DFT results

TiN (space group Fm-3m, cubic), cleavage through a sheet of S on N sites in the (100) plane, areal density of S 2.79 per nm² (1 every 4 planar primitive cells), neutral cell, cut across a 2.12 Å interlayer gap, mixed Ti/N termination on each face; RPBE on rescaled r2SCAN geometries (remark: not checked against measurements); change in the rigid work of separation per S atom (from the pure crystal's) -1.17 eV; peak traction (in rigid separation, estimated at r2SCAN's peak opening) 22.4 GPa; relative change in the peak traction (from the pure crystal's, estimated at r2SCAN's peak opening) -16.7 %
CoSi2 (space group Fm-3m, cubic), cleavage through a sheet of S on Si sites in the (111) plane, fluorite prototype, 2.05 S/nm² or 1 per 4 primitive cells in the plane, uncharged cell, cleavage between planes with d = 1.53 Å, Si outermost on both fracture surfaces; r2SCAN (remark: not checked against measurements); change in the rigid work of separation per S atom (from the pure crystal's) -1.89 eV; peak traction (in rigid separation) 26.5 GPa; relative change in the peak traction (from the pure crystal's) -13.8 %